First-principles data

When the etch step (*Ge)2(*SiCl)SiCl → the surface without it + SiCl2(g) (SiCl2 leaving, with its neighbour's Cl; Ge in place of two of the site's Si neighbours) on dimer-reconstructed Si(100)-(2×1) surface with each dimer atom capped by one Cl (1.18 nm² surface cell) is calculated with transition-state theory on RPBE//r2SCAN+rVV10 (remark: r2SCAN+rVV10 missed its lab check on barriers; for the first to leave a perfect terrace; the products lie above the transition state; the saddle may be that of another motion), the log10 of the first-order rate constant k (s⁻¹) for crossing the barrier at 25 °C is -52.0, the log10 of the first-order rate constant k (s⁻¹) for crossing the barrier at 250 °C is -23.1 and the log10 of the first-order rate constant k (s⁻¹) for crossing the barrier at 600 °C is -7.7.